Formula; Symmetry; System; Method; Remark; H adsorption energy (HSE06+D4) [eV]
MgRh3; Imm2; (010) surface; the study of adsorption in HSE06+D4 (starting from r2SCAN's structures); on one of two sides that nearly tie; -1.108
wurtzite ZnO; P63mc; (10-10) surface; the study of adsorption in HSE06+D4 (starting from r2SCAN's structures); at this coverage; 0.366